Simulation summary

According to r²SCAN, Sn on Zn's site near the interface of amorphous Al2O3 on ZnO(11-20) (2.3 angstroms inside the ZnO from interface 1) (remark: one site in one model; one charge is only metastable; the same calculation in HSE06 missed its lab check) has a Fermi level position above the ZnO VBM where the stable charge state changes between +2 and 0 of 1.58 eV.